Simulation summary

Q: What does SOGGA11 give for AlPtCoTi (space group R3m)?
A: The largest spin moment on one atom is 1.253 μB.

Q: What does PBEsol give for the (110) surface plane of CdSbO2Cl (space group P2_1/m) (13.2 Å film)?
A: The surface energy is 0.4 J/m2.

Q: What does r2SCAN give for Au substituting for Co (site 2 of 2) in Hf3Zr3Co4Si6 (space group Amm2) (1 in 12)?
A: The lattice constant a is 12.84 Å, the lattice constant b is 3.831 Å, the lattice constant c is 10.00 Å, the mean distance from the doped site to its 4 nearest neighbours is 2.468 Å and the change in volume per atom is 1.108 %.

Task: estimate the HSE06 result for Al3CuCo (space group R3m).
Answer: density of states within about 0.4 eV of the Fermi level 0.299 states/eV per atom, spin polarisation near the Fermi level -17.71 % and largest spin moment on one atom 1.875 μB

Task: estimate the HSE06 result for a neutral palladium-site vacancy (site 4 of 5) in SnPd14Ti (space group P4/mmm) (32-atom cell, from the pure elements) (remark: doubtful: it includes the strain energy of another functional's geometry).
Answer: defect formation energy 1.1 eV

Measurements on MgSiO3 (enstatite, Pbca) find a band gap of 8.8 eV (300 K, normal-incidence specular reflectance).
Q: What does mBJ give for MgSiO3 perovskite?
A: The calculated widest gap near the Fermi level is 7.510 eV and the calculated gap between filled and empty levels is 7.510 eV.

Task: estimate the r2SCAN+D3(BJ)-ATM result for Cl substituting for Br in PdSe6Br2 (space group P-1) (1 in 6) (remark: doubtful: it includes the strain energy of another functional's geometry).
Answer: substitution energy -0.1 eV

Task: estimate the rVV10 result for a sheet of In7GaSe8 (space group Cm) (2 layers).
Answer: calculated band gap 0.7 eV

Q: What does HSE06+D3(BJ) give for Cl substituting for S in HfSSe (space group P-1) (1 in 12) (remark: doubtful: it includes the strain energy of another functional's geometry)?
A: The substitution energy is 0.2 eV.

Q: What does HSE03+SOC give for the (100) surface plane of ordered Sr0.5Ca0.5Si2 (space group I-4m2) (4.3 Å film)?
A: The calculated band gap is 0.0 eV.

Q: What does LDA give for GaSnInTe3 (space group Fmm2)?
A: The calculated band gap is 0.0 eV.

Q: What does BEEF-vdW give for a neutral calcium-site vacancy in Sn4PtRh3Ca2 (space group P-4m2) (30-atom cell, from the pure elements) (remark: doubtful: it includes the strain energy of another functional's geometry)?
A: The defect formation energy is 2.7 eV.